DFT results

* In₂Bi₂Te₅ in P3̄m1, Pb dopant on an In site (PbIn), sublattice concentration 1/8: r2SCAN+rVV10 (remark: doubtful: it includes the strain energy of another functional's geometry) substitutional energy -0.01 eV
* NbMo3 in P4/mmm, Sn substituting for Nb, 1 in 8: HSE06 substitutional energy 1.60 eV
* TiCu₆GeSe₈ in I4̄m2, I dopant on a Se site (ISe) (next to 3 Cu and 1 Ti), sublattice concentration 1/16: PET-OMAD-S (machine-learned potential) substitutional energy -0.37 eV
* minium (Pb₃O₄), Pd dopant on a Pb site (PdPb) (6-fold site), sublattice concentration 1/12: SevenNet-l3i5 (machine-learned potential) substitutional energy 1.73 eV
* Pd₁₂AuIn₃ in P4/mmm, Zn dopant on an In site (ZnIn) (site 2 of 2), sublattice concentration 1/6: optB88-vdW (remark: doubtful: it includes the strain energy of another functional's geometry) substitutional energy 0.42 eV
* Cu3Au-type TiIr₃, In dopant on a Ti site (InTi), sublattice concentration 1/8: HSE06 substitutional energy 3.57 eV
* Zr₃Ti₂S₁₀ in P1̄, N dopant on a S site (NS) (site 3 of 5), sublattice concentration 1/20: HSE06+D3(BJ) (remark: doubtful: it includes the strain energy of another functional's geometry) substitutional energy 1.95 eV
* FeGa4Al in I4/mcm, Cd substituting for Al, 1 in 4: PET-OMat-S (machine-learned potential) substitutional energy 1.10 eV
* M-type GdTaO₄ in C2/c, Ti dopant on a Ta site (TiTa), sublattice concentration 1/4: HSE06 (remark: doubtful: it includes the strain energy of another functional's geometry) substitutional energy 2.90 eV
* SiSn in Pm, As substituting for Sn (site 3 of 6), 1 in 12: r2SCAN+SOC (remark: doubtful) substitutional energy -0.18 eV
* MgZn3Se2Te2 in P3m1, Fe substituting for Zn (next to 1 Se and 3 Te), 1 in 12: PBEsol substitutional energy 1.73 eV
* GaAlP₂ in C2/m, Ge dopant on a P site (GeP) (next to 2 Al, 1 Ga and 1 P), sublattice concentration 1/16: AM05 (remark: doubtful: it includes the strain energy of another functional's geometry) substitutional energy 1.49 eV
* Bi₂Sb₂Ga₂Te₉, Sn dopant on a Sb site (SnSb) in a sheet, sublattice concentration 1/4: r²SCAN substitutional energy -0.04 eV
* In₃SbS₆ in P2₁/m, Pb dopant on a Sb site (PbSb), sublattice concentration 1/4: PBEsol substitutional energy 0.31 eV
* Nb₂CSe₂, Si dopant on a C site (SiC) in a sheet, sublattice concentration 1/9: r2SCAN+SOC (remark: doubtful: it includes the strain energy of another functional's geometry) substitutional energy 1.76 eV
* SnPtS₃Se in C2/m, Al dopant on a Pt site (AlPt), sublattice concentration 1/8: HSE06 substitutional energy -0.26 eV
* HfTi₆SiC₄ in P6̄m2, Ag dopant on a Ti site (AgTi) (site 2 of 3), sublattice concentration 1/24: SCAN+rVV10 (remark: doubtful: it includes the strain energy of another functional's geometry) substitutional energy 3.09 eV
* Co₂HfSi₂ in I4/mmm, Cu dopant on a Si site (CuSi), sublattice concentration 1/10: r²SCAN substitutional energy 2.18 eV
* Ti₃IrO in Cmcm, Ru dopant on an Ir site (RuIr), sublattice concentration 1/6: r2SCAN+rVV10 (remark: doubtful: it includes the strain energy of another functional's geometry) substitutional energy 0.72 eV
* Ni₆Cu₄Sn₃Bi in Cm, Sb dopant on a Sn site (SbSn) (8-fold site), sublattice concentration 1/9: r²SCAN substitutional energy -0.09 eV
* SiGeO4 in Cmmm, V substituting for Si, 1 in 4: PBEsol substitutional energy 1.20 eV
* In₈SeS₇ in Pm, O dopant on a S site (OS) (site 4 of 7), sublattice concentration 1/14: r2SCAN+D3(BJ)-ATM substitutional energy -0.99 eV
* chalcopyrite CuAlSe₂ in I4̄2d, As dopant on a Cu site (AsCu), sublattice concentration 1/10: PBEsol substitutional energy 2.28 eV
* Ca2Zn2Bi3 in P-1, In substituting for Bi (next to 1 Bi, 6 Ca and 1 Zn), 1 in 12: PBEsol substitutional energy 0.58 eV